At the rev-vdW-DF2 level, the H-transfer step from adsorbed CH3CH to the Rh(211) surface, CH3CH* → CH3C* + H* (remark: this method missed its lab check) shows a forward activation barrier from the adsorbed reactant of 0.19 eV.
At the optB88-vdW//rev-vdW-DF2 level, the surface reaction Al(N(CH3)2)2Cl(ads) → Al(N(CH3)2)2(ads) + Cl(ads) on NiAl(110) with mixed Al/Ni termination (remark: the same calculation in rev-vdW-DF2 missed its lab check; the saddle has no imaginary mode on a rigid slab) shows a forward activation barrier from the adsorbed reactant of 0.90 eV and a saddle-point energy with respect to the gaseous reactant of -1.88 eV.
At the r2SCAN+rVV10//rev-vdW-DF2 level, splitting of chemisorbed CH3CH2CH2 into adsorbed CH3CH2CH and a hydrogen adatom on Si-terminated TaSi2(10-12) (remark: the same calculation in rev-vdW-DF2 missed its lab check) shows a forward activation barrier from the adsorbed reactant of 0.87 eV.
According to optB88-vdW//rev-vdW-DF2, the reaction SiF2(CH3)2* → SiF(CH3)2* + F* on Mo(110) (remark: the same calculation in rev-vdW-DF2 missed its lab check) has a forward activation barrier from the adsorbed reactant of 0.66 eV and a saddle-point energy with respect to the gaseous reactant of 0.11 eV.
According to optB88-vdW//rev-vdW-DF2, the reaction acac* → CH3C(O)CHC(CH2)O* + H* on Cu(111) (acac: acetylacetonate) (remark: the same calculation in rev-vdW-DF2 missed its lab check) has a forward activation barrier from the adsorbed reactant of 1.29 eV.
According to RPBE//rev-vdW-DF2, the H-transfer step from adsorbed CH3NH2 to the Ir(111) surface, CH3NH2* → CH3NH* + H* has a forward activation barrier from the adsorbed reactant of 1.28 eV and a saddle-point energy with respect to the gaseous reactant of 0.53 eV.
According to RPBE//rev-vdW-DF2, the O-transfer step from adsorbed CCHC(C)O to the Ru(10-11) surface, CCHC(C)O* → CCHCC* + O* has a forward activation barrier from the adsorbed reactant of 1.51 eV.
According to optB88-vdW//rev-vdW-DF2, Ti(HBr)(NH2)Br2* → Ti(NH2)Br2* + HBr* on N/Ti-terminated TiN(100) (remark: the same calculation in rev-vdW-DF2 missed its lab check; freeing the products takes more than this barrier; only an estimate, as no saddle converged; a reactant or product has no intact minimum) has a forward activation barrier from the adsorbed reactant of 0.18 eV.
According to rev-vdW-DF2, the decomposition of SiH2Br* into SiHBr* and H* over Si/Ti-terminated TiSi2(131) in the C54 phase (lattice constants ordered a < b < c) (remark: this method missed its lab check; the barrier may be too low, as DFT didn't follow the whole path) has a forward activation barrier from the adsorbed reactant of 0.45 eV.
According to optB88-vdW//rev-vdW-DF2, the Cl-transfer step from adsorbed SiHCl to the Ni(111) surface, SiHCl* → SiH* + Cl* (remark: the same calculation in rev-vdW-DF2 missed its lab check) has a forward activation barrier from the adsorbed reactant of 0.13 eV.
According to RPBE//rev-vdW-DF2, H elimination from cyclo[CCCHCHCHCH]* to give cyclo[CCCCHCHCH]* + H* on the Si-terminated (112) face of tetragonal WSi2 (remark: a much lower path may exist) has a forward activation barrier from the adsorbed reactant of 1.60 eV.
According to r2SCAN+rVV10//rev-vdW-DF2, the elementary step *SiClN(C(CH3)(NCH(CH3)2))(CH(CH3)2) → *SiN(C(CH3)(NCH(CH3)2))(CH(CH3)2) + *Cl on the Co/Si termination of CoSi(100) (remark: the same calculation in rev-vdW-DF2 missed its lab check; the slab's lower magnetic state isn't used) has a forward activation barrier from the adsorbed reactant of 0.39 eV.
According to rev-vdW-DF2, the reaction Al(C2H5)Cl2* → Al(C2H5)Cl* + Cl* on Al/Sc-terminated Al3Sc(111) (remark: this method missed its lab check) has a forward activation barrier from the adsorbed reactant of 0.07 eV and a saddle-point energy with respect to the gaseous reactant of -1.74 eV.
According to optB88-vdW//rev-vdW-DF2, the dissociation of adsorbed Mo(NH)(OH)Cl into adsorbed Mo(NH)(OH) and Cl on Mo/N-terminated β-Mo2N(001) (remark: the same calculation in rev-vdW-DF2 missed its lab check) has a forward activation barrier from the adsorbed reactant of 0.09 eV.
At the r2SCAN+rVV10//rev-vdW-DF2 level, the reaction CH2C(CH2)NCCHN* → CH2C(CH2)NC* + HCN* on Ni-terminated δ-Ni2Si(100) (axes b < a < c) (remark: the same calculation in rev-vdW-DF2 missed its lab check) shows a forward activation barrier from the adsorbed reactant of 1.18 eV.
At the RPBE//rev-vdW-DF2 level, the splitting of adsorbed MoO2Cl into adsorbed MoO2 and one chlorine adatom on the silicon-terminated (10-11) plane of hexagonal MoSi2 shows a forward activation barrier from the adsorbed reactant of 0.72 eV.